Calculated properties

Within r2SCAN+rVV10, a surface O atom (bonded to Al, and to Mo of the adsorbate; 0.9 Å above the adsorbate-free surface's top heavy atom) beside intact adsorbed MoOCl4 on clean α-Al2O3(0001) surface (surface coverage 0.73 nm⁻²) (remark: partly dissociated, with a bond stretched by over 18%; a bond of the surface opens) is found to have a bond length O-Al of 1.90 Å and a bond length O-Mo (to the adsorbate) of 1.79 Å.